DFT results

According to vdW-DF3-opt2, Al2Ti2Se4S3 in P-3m1 has a ΔHf of -1.14 eV per atom.
At the band alignment in G0W0 (on r²SCAN's bands) level, the Zn3GaS4Br(001) surface in I-4 shows a G0W0 ionization potential of the most stable surface of 8.77 eV and a G0W0 electron affinity of 5.54 eV.
At the r²SCAN level, Zr3Ti3Mo4Te3Se4S13 in P3 shows a cell volume per atom of 23.6 Å3/atom.
According to r²SCAN, Na3PtAg2Sn3 in P-62m has a magnetic moment per atom of 0.00 Bohr magnetons per atom.
According to r²SCAN, the Ba3LaCu4OSe4F3(1-22) surface in P-1 (remark: on (1−22), next to Ba and O) has a r2SCAN H2(g) dissociative chemisorption barrier of 0.36 eV, a r2SCAN E_act for H2_ads dissociation of 0.48 eV, a DFT-r2SCAN transition-state energy for bond cleavage in H2 of 0.36 eV and an EFS(H2 dissociation, adjacent fragments, r²SCAN) of 0.12 eV.
According to the study of a defect in HSE06 (with r²SCAN+rVV10's lattice and size correction), interstitial H in Zn4GeTe5 in I-4 has a depth of the defect donor level from the conduction band edge (HSE06 hybrid functional) of 1.60 eV, a HSE06 defect acceptor level above the VBM of 0.49 eV, a deepest defect level from the nearest band edge (HSE06) of 0.49 eV and a HSE06 defect formation energy of interstitial hydrogen in the +1 charge state (Fermi level at the VBM, H2 gas reservoir) of 1.28 eV.
At the r²SCAN level, Pb2GeO6 in Pbcn shows a magnetic moment per atom of 0.00 Bohr magnetons per atom.
According to r²SCAN, LiScHf4Zr15O39 in P1 has a cell volume per atom of 11.8 Å3/atom.
According to the filling of voids (a learned potential's choice of filling), AlV4O8 in R3m (element: Li) has a lithium uptake in atoms per formula unit of 1.
According to r²SCAN, ZrSn3O8 in P-421m has a cell volume per atom of 12.3 Å3/atom.
According to r²SCAN, the TlScS2(0001) surface in R-3m (remark: may be polar) has a surface energy γ of 0.79 J m-2.
At the r²SCAN level, Ti4GeN2 in Cmcm shows a ΔHf of -1.41 eV per atom.
At the r²SCAN+rVV10 level, the K8Hg3CdTe4(211) surface in Pm-3m shows a surface energy γ of 0.37 J m-2.
According to HSE, Gd4Si2O7S3 in I41/amd has a computed band-gap energy of 3.39 eV.
According to r²SCAN, NaLa12Sn2VO24 in R3 has a rigidity modulus of 35 GPa and an E-modulus of 96 GPa.
At the G0W0 from r²SCAN (with r²SCAN's spin-orbit coupling added) level, Ca3Be2As2S2 in R-3m shows a computed min. direct gap (G0W0, incl. SOC) of 3.26 eV and a computed Eg,dir − Eg (G0W0+SOC) of 1.23 eV.
At the r²SCAN+rVV10 level, NbTe2I2 in P-1 shows a ΔHf of -0.47 eV per atom.
At the r²SCAN level, La3Ti2N6 in I4/mmm shows a B0 of 163 GPa.
At the HSE level, Be2SnSiAs4 in P2221 shows a computed minimum vertical gap between the valence and conduction bands of 1.36 eV and a bandgap calculated with spin–orbit coupling (SOC) of 1.29 eV.
According to derived from HSE06, and from the study of a defect (r²SCAN+rVV10, against HSE06's band edges, with one trapped carrier's self-interaction removed), a Be-on-Al substitution in AlRhBr2Cl4 in P-1 has an energy distance of the dopant acceptor level from the valence or conduction band edge, whichever is closer of 1.13 eV.
According to r²SCAN+rVV10, Bi7RuO8(NO3)8 in P2 has a saturation magnetic polarisation Js of 0.00 T and an energy gain of the FM state over the most stable alternative spin configuration of -2 meV per magnetic atom.
According to r²SCAN+rVV10, Heusler Ru2HfSn has a ΔHf of -0.71 eV per atom.
At the r²SCAN level, the FeCo7Cu2Te2(0001) surface in P-3m1 shows a surface energy γ of 0.06 J m-2.
According to DFT-LDA, La2Pt5B2 in P4/mmm has a ΔHf of -0.64 eV per atom.
At the r²SCAN level, interstitial H in WReSi4 in Cmmm shows a binding energy of a single interstitial H atom of -2.26 eV, a ΔV_rel(H_i) of 3.7 Å3 and a change in total magnetic moment of the cell on adding one H atom of 0.00 Bohr magnetons.
According to GGA-PBEsol, ZrTiN2 in R-3m has a ΔHf of -1.88 eV per atom.
According to r²SCAN, CaFe2O4-type SrSc2O4 has a ΔHf of -3.65 eV per atom.
According to r²SCAN, SrAcS2 in R-3m has a ΔHf of -2.35 eV per atom.
According to r²SCAN, GaS in R-3m has a rigidity modulus of 17 GPa and an E-modulus of 42 GPa.
According to r²SCAN+rVV10, CsHf20C16Sb8 in P-3m1 has a density of 9.79 g/cm^3, an E_compound − E_competing phases of 1 meV/atom, a cohesive energy (E_coh) of 7.19 eV per atom and a N(EF) of 0.15 per eV per atom.
According to r²SCAN, Sr3Be2ZnSi3 in Cmcm has a cell volume per atom of 22.4 Å3/atom.
According to r²SCAN, FeNi3Si4 in R3 has a B0 of 206 GPa.